At the r2SCAN+rVV10 level, ZrSiS(001) on a TaB₂(101̄2) substrate shows an interfacial work of separation of 1.59 J m⁻², a shortest film–substrate distance of 2.38 angstrom and a Φ(ZrSiS) − Φ(TaB₂) of 0.65 eV.